Calculated properties

With PBEsol0, we obtain for InAlGaSe3 (Cm) a calculated band-gap energy of 2.4 eV.

Calculations on MgScPd<sub>5</sub>Pt (I2<sub>1</sub>2<sub>1</sub>2<sub>1</sub>) with MS1 yield a calculated band-gap energy of 0.0 eV.

With HSE06 hybrid DFT, we obtain for the (0 1 0) surface plane of La<sub>5</sub>Ag<sub>4</sub> (C2/m) (8.0 Å film) a calculated band-gap energy of 0.0 eV.

With DFT (PBEsol), we obtain for MoRh<sub>6</sub>Ge (P4/mmm) a calculated band-gap energy of 0.0 eV.